C-doped Σ5 (310)[001] symmetric tilt grain boundary in fcc Ir, interstitial, 4.28 solute atoms per nm² | r2SCAN | shortest C-Ir distance 1.94 Å | Bader charge of the C solute -0.61 e | expansion normal to the boundary, relative to the clean one 0.18 Å